Relaxed structures from a DFT study of Ti on Al's site at the threading edge (a-type) dislocation in AlN (P63mc)

They can include metastable forms and reference structures, such as a clean host or a free molecule. Learned potentials proposed many of the starting structures, and made any amorphous part.

The defect in the dipole's cell (Al339N340Ti, charge -1, net moment 2 μB), relaxed in r2SCAN:
680
Lattice="26.4386 0 -0.0002 1.6211 26.9622 -0.0001 0 0 9.9566" pbc="T T T"
Al 21.007 19.174 0.003
N 19.894 22.01 1.738
N 8.996 9.063 1.824
N 22.229 16.21 1.838
N 23.623 18.936 1.805
N 22.161 0.142 1.899
N 18.891 0.192 1.898
N 25.464 0.247 1.896
N 2.352 0.421 1.896
N 15.56 0.39 1.9
N 5.67 0.598 1.898
N 12.242 0.588 1.9
N 8.957 0.678 1.901
N 20.55 2.821 1.895
N 23.782 2.824 1.896
N 0.616 2.927 1.897
N 17.304 2.911 1.899
N 3.932 3.098 1.898
N 13.998 3.097 1.901
N 7.292 3.308 1.902
N 10.642 3.314 1.903
N 18.997 5.527 1.895
N 22.173 5.479 1.893
N 25.359 5.514 1.894
N 2.145 5.636 1.899
N 15.792 5.654 1.901
N 5.44 5.851 1.907
N 12.505 5.878 1.91
N 8.982 6.253 1.935
N 20.659 8.195 1.885
N 23.721 8.179 1.885
N 17.62 8.303 1.887
N 26.777 8.262 1.885
N 3.343 8.446 1.883
N 14.639 8.491 1.884
N 6.224 8.734 1.86
N 11.771 8.77 1.86
N 22.201 10.884 1.876
N 25.189 10.923 1.876
N 19.224 10.976 1.879
N 1.7 11.099 1.879
N 16.292 11.175 1.882
N 4.604 11.353 1.875
N 13.389 11.398 1.875
N 7.497 11.613 1.861
N 10.491 11.628 1.861
N 20.737 13.627 1.867
N 23.691 13.577 1.864
N 26.615 13.748 1.872
N 17.837 13.868 1.88
N 3.078 14.004 1.878
N 14.918 14.065 1.878
N 6.001 14.225 1.874
N 8.994 14.308 1.872
N 11.989 14.251 1.874
N 25.118 16.368 1.856
N 19.381 16.559 1.876
N 1.555 16.661 1.876
N 16.447 16.742 1.878
N 4.491 16.867 1.877
N 13.498 16.905 1.879
N 7.483 16.977 1.878
N 10.5 16.989 1.879
N 21.045 19.239 1.891
N 26.39 19.305 1.869
N 18.062 19.398 1.873
N 2.895 19.502 1.876
N 5.918 19.626 1.881
N 15.076 19.556 1.882
N 8.978 19.678 1.883
N 12.04 19.654 1.884
N 24.109 21.781 1.878
N 27.411 22.042 1.883
N 4.187 22.21 1.887
N 16.818 22.154 1.887
N 7.369 22.313 1.889
N 10.529 22.339 1.89
N 13.677 22.284 1.889
N 22.125 24.392 1.905
N 25.505 24.514 1.896
N 2.409 24.717 1.892
N 18.724 24.66 1.905
N 5.697 24.882 1.893
N 15.419 24.852 1.894
N 8.945 24.977 1.895
N 12.173 24.968 1.895
Al 18.914 2 2.474
Al 22.162 1.952 2.474
Al 25.435 2.044 2.475
Al 2.305 2.211 2.477
Al 15.616 2.183 2.478
Al 5.641 2.397 2.477
Al 12.288 2.39 2.478
Al 8.967 2.489 2.478
Al 20.574 4.619 2.478
Al 23.77 4.622 2.478
Al 0.556 4.719 2.479
Al 17.369 4.71 2.479
Al 3.83 4.883 2.483
Al 14.109 4.887 2.483
Al 7.186 5.094 2.504
Al 10.75 5.106 2.501
Al 19.105 7.324 2.482
Al 22.185 7.275 2.481
Al 25.274 7.309 2.482
Al 1.908 7.426 2.485
Al 16.057 7.449 2.485
Al 4.912 7.616 2.488
Al 13.074 7.643 2.488
Al 7.749 7.923 2.493
Al 10.26 7.948 2.497
Al 20.688 9.988 2.481
Al 23.705 9.97 2.48
Al 17.7 10.103 2.482
Al 26.713 10.055 2.481
Al 3.234 10.242 2.481
Al 14.763 10.295 2.481
Al 6.137 10.511 2.478
Al 11.864 10.544 2.478
Al 8.998 10.761 2.477
Al 22.201 12.666 2.476
Al 25.193 12.705 2.477
Al 19.228 12.767 2.479
Al 1.696 12.892 2.478
Al 16.318 12.981 2.479
Al 4.603 13.143 2.478
Al 13.401 13.188 2.479
Al 7.517 13.364 2.481
Al 10.48 13.378 2.481
Al 23.706 15.339 2.471
Al 20.721 15.401 2.474
Al 26.627 15.532 2.474
Al 17.859 15.679 2.478
Al 3.08 15.799 2.478
Al 14.93 15.861 2.479
Al 6.013 16 2.48
Al 11.981 16.026 2.481
Al 8.995 16.078 2.481
Al 22.227 17.934 2.458
Al 25.086 18.135 2.464
Al 19.499 18.391 2.483
Al 1.481 18.458 2.475
Al 16.531 18.537 2.479
Al 4.437 18.652 2.477
Al 13.537 18.691 2.478
Al 7.46 18.758 2.478
Al 10.505 18.77 2.479
Al 22.795 20.464 2.467
Al 25.879 21.045 2.456
Al 18.354 21.173 2.451
Al 2.633 21.274 2.465
Al 15.218 21.341 2.474
Al 5.806 21.408 2.472
Al 12.092 21.44 2.475
Al 8.957 21.463 2.475
Al 23.862 23.575 2.463
Al 20.34 23.673 2.452
Al 27.232 23.817 2.466
Al 17.02 23.931 2.468
Al 4.091 23.993 2.47
Al 7.341 24.101 2.473
Al 10.556 24.129 2.474
Al 13.77 24.071 2.473
Al 22.136 26.235 2.469
Al 25.453 26.318 2.469
Al 18.805 26.441 2.474
Al 2.346 26.503 2.472
Al 15.484 26.641 2.474
Al 5.664 26.673 2.473
Al 8.948 26.774 2.474
Al 12.204 26.765 2.474
N 7.716 7.838 4.346
N 10.289 7.852 4.348
N 9 10.731 4.333
N 23.708 15.32 4.345
N 22.184 17.916 4.319
N 25.083 18.112 4.334
N 22.853 20.556 4.342
N 18.911 2.023 4.387
N 22.163 1.973 4.386
N 25.439 2.072 4.384
N 2.308 2.242 4.386
N 15.615 2.208 4.389
N 5.646 2.426 4.392
N 12.283 2.418 4.393
N 8.967 2.513 4.393
N 20.576 4.631 4.382
N 23.771 4.636 4.382
N 0.554 4.737 4.383
N 17.372 4.724 4.385
N 3.827 4.906 4.388
N 14.113 4.905 4.39
N 7.205 5.13 4.396
N 10.736 5.137 4.397
N 19.11 7.32 4.375
N 22.186 7.275 4.374
N 25.271 7.309 4.374
N 1.895 7.42 4.372
N 16.072 7.437 4.374
N 4.883 7.593 4.366
N 13.106 7.615 4.368
N 20.685 9.975 4.369
N 23.708 9.96 4.368
N 26.72 10.041 4.368
N 17.693 10.082 4.37
N 3.241 10.222 4.369
N 14.758 10.271 4.371
N 6.142 10.483 4.359
N 11.861 10.513 4.359
N 22.199 12.647 4.36
N 19.212 12.739 4.364
N 25.204 12.687 4.361
N 1.713 12.87 4.366
N 16.302 12.953 4.37
N 4.62 13.12 4.366
N 13.386 13.164 4.367
N 7.526 13.343 4.356
N 10.473 13.357 4.356
N 20.702 15.365 4.35
N 26.642 15.51 4.358
N 17.839 15.644 4.368
N 3.095 15.777 4.367
N 14.915 15.839 4.369
N 6.023 15.984 4.365
N 11.971 16.01 4.366
N 8.995 16.065 4.365
N 19.453 18.325 4.365
N 1.481 18.437 4.364
N 16.516 18.522 4.371
N 4.439 18.641 4.37
N 13.527 18.681 4.373
N 7.46 18.753 4.372
N 10.501 18.764 4.372
N 25.897 21.06 4.381
N 18.308 21.187 4.358
N 2.636 21.281 4.38
N 15.208 21.345 4.38
N 5.806 21.415 4.379
N 12.088 21.445 4.379
N 8.955 21.469 4.379
N 23.87 23.611 4.388
N 20.366 23.661 4.38
N 27.236 23.847 4.383
N 4.094 24.017 4.383
N 17.014 23.959 4.385
N 7.342 24.12 4.383
N 10.556 24.144 4.383
N 13.767 24.09 4.384
N 22.133 26.257 4.389
N 25.458 26.351 4.385
N 2.351 26.537 4.384
N 18.807 26.461 4.387
N 5.669 26.703 4.386
N 15.479 26.672 4.388
N 8.95 26.798 4.387
N 12.201 26.788 4.388
Al 5.429 5.86 4.943
Al 12.523 5.883 4.942
Al 8.991 6.31 4.864
Al 8.997 9.005 4.946
Al 23.56 18.932 4.949
Al 22.124 24.404 4.949
Al 18.886 0.208 4.961
Al 22.158 0.158 4.957
Al 25.464 0.273 4.96
Al 2.352 0.45 4.963
Al 15.566 0.405 4.964
Al 5.672 0.621 4.963
Al 12.245 0.607 4.963
Al 8.959 0.695 4.962
Al 20.549 2.834 4.963
Al 23.781 2.841 4.962
Al 17.304 2.928 4.962
Al 0.615 2.951 4.962
Al 3.931 3.124 4.961
Al 14.002 3.116 4.962
Al 7.293 3.335 4.956
Al 10.644 3.337 4.956
Al 19.002 5.534 4.963
Al 22.173 5.488 4.964
Al 25.355 5.525 4.962
Al 2.135 5.648 4.959
Al 15.804 5.661 4.959
Al 20.66 8.193 4.967
Al 23.72 8.179 4.967
Al 17.625 8.295 4.968
Al 26.773 8.259 4.967
Al 3.336 8.433 4.968
Al 14.647 8.474 4.968
Al 6.228 8.701 4.96
Al 11.768 8.732 4.96
Al 22.199 10.878 4.968
Al 25.193 10.916 4.969
Al 19.217 10.964 4.969
Al 1.709 11.084 4.968
Al 16.285 11.156 4.968
Al 4.616 11.332 4.966
Al 13.38 11.376 4.967
Al 7.51 11.585 4.965
Al 10.483 11.6 4.966
Al 20.727 13.616 4.967
Al 23.691 13.572 4.966
Al 26.624 13.735 4.966
Al 17.827 13.849 4.965
Al 3.092 13.985 4.966
Al 14.908 14.046 4.968
Al 6.015 14.206 4.968
Al 11.979 14.232 4.969
Al 8.996 14.293 4.967
Al 22.212 16.22 4.955
Al 25.112 16.36 4.961
Al 19.376 16.54 4.96
Al 1.558 16.643 4.964
Al 16.447 16.727 4.967
Al 4.496 16.851 4.969
Al 13.494 16.891 4.97
Al 7.486 16.967 4.969
Al 10.499 16.979 4.97
Al 21.014 19.274 4.954
Al 26.354 19.284 4.962
Al 18.082 19.394 4.961
Al 2.878 19.491 4.969
Al 15.082 19.549 4.971
Al 5.912 19.622 4.97
Al 12.042 19.65 4.97
Al 8.977 19.676 4.97
Al 24.122 21.779 4.951
Al 27.406 22.053 4.963
Al 4.182 22.222 4.966
Al 16.828 22.163 4.966
Al 7.368 22.322 4.967
Al 10.532 22.346 4.968
Al 13.684 22.289 4.969
Al 25.501 24.539 4.957
Al 18.737 24.648 4.962
Al 2.405 24.743 4.962
Al 5.697 24.903 4.964
Al 15.425 24.869 4.966
Al 8.948 24.993 4.965
Al 12.177 24.982 4.965
Al 19.965 21.888 5.072
N 6.224 8.734 6.838
N 11.771 8.77 6.838
N 8.996 9.063 6.803
N 7.497 11.613 6.84
N 10.491 11.628 6.839
N 20.737 13.627 6.845
N 23.691 13.576 6.842
N 22.231 16.207 6.814
N 25.117 16.37 6.836
N 23.621 18.952 6.81
N 26.39 19.305 6.844
N 18.065 19.406 6.847
N 22.163 0.145 6.873
N 18.891 0.196 6.879
N 25.465 0.247 6.874
N 2.352 0.421 6.874
N 15.559 0.395 6.877
N 5.67 0.597 6.877
N 12.242 0.589 6.878
N 8.957 0.678 6.879
N 20.55 2.822 6.874
N 23.783 2.825 6.873
N 0.616 2.927 6.875
N 17.304 2.912 6.877
N 3.932 3.098 6.877
N 13.997 3.098 6.879
N 7.292 3.308 6.88
N 10.642 3.315 6.882
N 18.997 5.527 6.873
N 22.173 5.48 6.871
N 25.359 5.514 6.872
N 2.146 5.636 6.877
N 15.791 5.654 6.879
N 5.44 5.851 6.885
N 12.505 5.878 6.888
N 8.982 6.253 6.913
N 20.659 8.195 6.864
N 23.721 8.179 6.863
N 17.62 8.303 6.865
N 26.777 8.262 6.863
N 3.343 8.446 6.861
N 14.639 8.491 6.862
N 22.201 10.884 6.854
N 25.189 10.923 6.854
N 19.224 10.976 6.857
N 1.7 11.099 6.857
N 16.292 11.175 6.86
N 4.604 11.354 6.853
N 13.389 11.399 6.853
N 26.615 13.749 6.851
N 17.838 13.869 6.858
N 3.078 14.004 6.856
N 14.918 14.066 6.857
N 6.001 14.225 6.852
N 8.994 14.308 6.85
N 11.989 14.251 6.852
N 19.383 16.562 6.854
N 1.555 16.661 6.854
N 16.448 16.743 6.856
N 4.491 16.867 6.856
N 13.498 16.905 6.858
N 7.483 16.977 6.856
N 10.5 16.989 6.857
N 21.055 19.24 6.865
N 2.895 19.502 6.855
N 5.917 19.626 6.86
N 15.076 19.557 6.861
N 8.978 19.678 6.862
N 12.04 19.654 6.862
N 24.093 21.78 6.871
N 19.951 22 6.92
N 27.405 22.04 6.868
N 4.186 22.21 6.867
N 16.821 22.155 6.864
N 7.369 22.313 6.868
N 10.53 22.339 6.868
N 13.678 22.284 6.868
N 22.133 24.407 6.87
N 25.505 24.514 6.875
N 2.408 24.717 6.871
N 18.72 24.675 6.869
N 5.697 24.882 6.872
N 15.42 24.852 6.875
N 8.945 24.977 6.873
N 12.173 24.968 6.874
Al 23.706 15.338 7.448
Al 20.721 15.402 7.45
Al 22.228 17.931 7.424
Al 25.084 18.139 7.443
Al 19.505 18.398 7.441
Al 22.697 20.478 7.415
Al 25.861 21.042 7.431
Al 18.368 21.181 7.422
Al 2.63 21.274 7.445
Al 23.854 23.581 7.434
Al 20.349 23.703 7.429
Al 27.229 23.817 7.444
Al 17.029 23.932 7.443
Al 4.09 23.992 7.448
Al 22.141 26.241 7.443
Al 25.453 26.319 7.446
Al 18.914 2.003 7.453
Al 22.163 1.954 7.451
Al 25.435 2.044 7.453
Al 2.305 2.211 7.455
Al 15.615 2.185 7.456
Al 5.641 2.397 7.456
Al 12.288 2.39 7.456
Al 8.967 2.489 7.456
Al 20.574 4.62 7.456
Al 23.771 4.623 7.456
Al 0.556 4.719 7.458
Al 17.369 4.711 7.458
Al 3.83 4.883 7.461
Al 14.108 4.888 7.461
Al 7.186 5.094 7.483
Al 10.749 5.106 7.479
Al 19.105 7.325 7.461
Al 22.185 7.276 7.459
Al 25.274 7.31 7.46
Al 1.908 7.426 7.463
Al 16.057 7.449 7.464
Al 4.912 7.616 7.466
Al 13.074 7.644 7.466
Al 7.749 7.923 7.471
Al 10.26 7.948 7.476
Al 20.688 9.988 7.459
Al 23.705 9.97 7.458
Al 17.7 10.103 7.46
Al 26.713 10.055 7.46
Al 3.234 10.242 7.459
Al 14.763 10.295 7.459
Al 6.137 10.511 7.456
Al 11.864 10.544 7.456
Al 8.998 10.761 7.455
Al 22.201 12.666 7.453
Al 25.193 12.705 7.455
Al 19.228 12.767 7.456
Al 1.696 12.893 7.457
Al 16.318 12.982 7.456
Al 4.603 13.143 7.457
Al 13.401 13.188 7.457
Al 7.517 13.364 7.459
Al 10.48 13.379 7.46
Al 26.627 15.534 7.452
Al 17.86 15.681 7.453
Al 3.08 15.799 7.456
Al 14.931 15.862 7.456
Al 6.013 16 7.459
Al 11.982 16.026 7.459
Al 8.995 16.078 7.459
Al 1.479 18.458 7.452
Al 16.536 18.54 7.451
Al 4.437 18.652 7.455
Al 13.537 18.692 7.456
Al 7.46 18.758 7.457
Al 10.505 18.77 7.457
Al 15.222 21.343 7.451
Al 5.805 21.408 7.451
Al 12.093 21.44 7.454
Al 8.957 21.463 7.453
Al 7.341 24.101 7.451
Al 10.557 24.128 7.453
Al 13.771 24.071 7.451
Al 18.802 26.446 7.452
Al 2.346 26.503 7.45
Al 15.485 26.642 7.452
Al 5.664 26.673 7.451
Al 8.948 26.774 7.453
Al 12.204 26.765 7.453
N 4.883 7.593 9.344
N 13.106 7.615 9.346
N 7.716 7.838 9.325
N 10.289 7.852 9.326
N 20.685 9.974 9.347
N 23.708 9.96 9.346
N 26.72 10.042 9.347
N 17.693 10.082 9.349
N 3.241 10.223 9.347
N 14.757 10.27 9.349
N 6.142 10.483 9.337
N 11.86 10.513 9.337
N 9 10.731 9.312
N 22.2 12.645 9.338
N 19.211 12.738 9.342
N 25.205 12.687 9.339
N 1.712 12.872 9.344
N 16.3 12.951 9.348
N 4.62 13.12 9.344
N 13.385 13.163 9.345
N 7.526 13.344 9.335
N 10.473 13.357 9.335
N 23.71 15.316 9.323
N 20.704 15.361 9.328
N 26.639 15.515 9.336
N 17.835 15.637 9.344
N 3.094 15.778 9.345
N 14.912 15.836 9.347
N 6.022 15.984 9.344
N 11.97 16.01 9.345
N 8.994 16.066 9.343
N 22.193 17.9 9.29
N 25.071 18.123 9.311
N 19.446 18.308 9.335
N 1.475 18.438 9.342
N 16.51 18.512 9.347
N 4.437 18.642 9.348
N 7.459 18.753 9.35
N 22.727 20.6 9.333
N 18.291 21.148 9.342
N 20.406 23.792 9.344
N 18.91 2.029 9.365
N 22.168 1.982 9.363
N 25.44 2.073 9.363
N 2.309 2.242 9.364
N 15.613 2.212 9.367
N 5.646 2.426 9.37
N 12.283 2.418 9.371
N 8.967 2.513 9.371
N 20.576 4.633 9.361
N 23.773 4.639 9.36
N 0.555 4.738 9.361
N 17.372 4.725 9.363
N 3.827 4.906 9.366
N 14.112 4.907 9.368
N 7.205 5.13 9.374
N 10.736 5.137 9.376
N 19.11 7.32 9.353
N 22.186 7.275 9.353
N 25.272 7.31 9.352
N 1.896 7.42 9.35
N 16.071 7.437 9.352
N 13.526 18.681 9.351
N 10.5 18.765 9.351
N 25.866 21.057 9.359
N 2.628 21.28 9.358
N 15.212 21.345 9.358
N 5.803 21.415 9.357
N 12.089 21.445 9.358
N 8.955 21.469 9.357
N 23.863 23.626 9.365
N 27.232 23.847 9.361
N 4.092 24.016 9.361
N 17.027 23.955 9.364
N 7.342 24.12 9.361
N 10.556 24.144 9.362
N 13.769 24.089 9.363
N 22.15 26.288 9.367
N 25.46 26.355 9.363
N 2.351 26.536 9.362
N 18.801 26.473 9.368
N 5.669 26.702 9.365
N 15.48 26.672 9.366
N 8.95 26.798 9.365
N 12.202 26.788 9.366
Al 8.991 6.31 9.843
Al 18.887 0.214 9.936
Al 22.167 0.172 9.937
Al 25.466 0.275 9.939
Al 2.352 0.45 9.941
Al 15.564 0.41 9.943
Al 5.672 0.62 9.941
Al 12.245 0.607 9.941
Al 8.96 0.695 9.941
Al 20.55 2.837 9.94
Al 23.784 2.845 9.94
Al 17.304 2.93 9.94
Al 0.616 2.951 9.94
Al 3.931 3.124 9.94
Al 14.001 3.118 9.94
Al 7.293 3.335 9.934
Al 10.644 3.337 9.934
Al 19.002 5.534 9.941
Al 22.174 5.489 9.942
Al 25.356 5.527 9.941
Al 2.136 5.649 9.938
Al 15.803 5.662 9.937
Al 5.429 5.86 9.922
Al 12.522 5.883 9.921
Al 20.66 8.193 9.946
Al 23.72 8.179 9.945
Al 17.624 8.295 9.946
Al 26.774 8.259 9.946
Al 3.336 8.434 9.946
Al 14.647 8.474 9.946
Al 6.228 8.701 9.938
Al 11.768 8.732 9.938
Al 8.997 9.005 9.924
Al 22.2 10.877 9.947
Al 25.193 10.916 9.947
Al 19.217 10.963 9.947
Al 1.708 11.085 9.946
Al 16.284 11.155 9.946
Al 4.616 11.333 9.945
Al 13.379 11.375 9.945
Al 7.51 11.586 9.943
Al 10.483 11.6 9.944
Al 20.727 13.612 9.946
Al 23.693 13.569 9.945
Al 26.623 13.738 9.944
Al 17.825 13.844 9.943
Al 3.091 13.985 9.945
Al 14.906 14.044 9.946
Al 6.015 14.206 9.946
Al 11.978 14.232 9.947
Al 8.996 14.293 9.945
Al 22.216 16.208 9.937
Al 25.108 16.366 9.939
Al 19.37 16.522 9.939
Al 1.557 16.643 9.943
Al 16.442 16.72 9.946
Al 4.495 16.852 9.947
Al 13.493 16.89 9.948
Al 7.485 16.967 9.948
Al 10.498 16.979 9.948
Al 23.545 18.953 9.906
Al 26.347 19.285 9.943
Al 2.875 19.49 9.948
Al 15.081 19.547 9.948
Al 5.91 19.622 9.948
Al 12.041 19.65 9.949
Al 8.976 19.676 9.948
Ti 20.045 21.85 9.881
Al 24.09 21.792 9.916
Al 27.393 22.051 9.936
Al 4.178 22.221 9.943
Al 7.367 22.322 9.945
Al 10.532 22.346 9.946
Al 13.685 22.289 9.946
Al 22.141 24.451 9.932
Al 25.501 24.542 9.935
Al 2.404 24.741 9.94
Al 18.747 24.664 9.95
Al 5.696 24.903 9.943
Al 15.43 24.868 9.941
Al 8.948 24.992 9.943
Al 12.178 24.981 9.943
Al 18.07 19.359 9.951
Al 16.826 22.164 9.954
